Calculated properties

| compound | space group | method | E_f [eV atom⁻¹] |
|---|---|---|---|
| Yb-Ag-Pb compound YbAgPb | P6̄2m | DFT-r2SCAN | -0.4 |